{"formula": "low-density non-crystalline InGaZnO4 (mass density 5.24 g/cm³)", "case": "O atom (bonded to 2 Ga and 1 Zn at 1.83 to 2.09 Å), defect-free, melt-quenched sample 5", "xc": "LAK on r²SCAN geometries", "remark": "such values missed their lab check; a learned potential made the glass", "nuclear quadrupole coupling constant C_Q of ¹⁷O [MHz]": 4.24}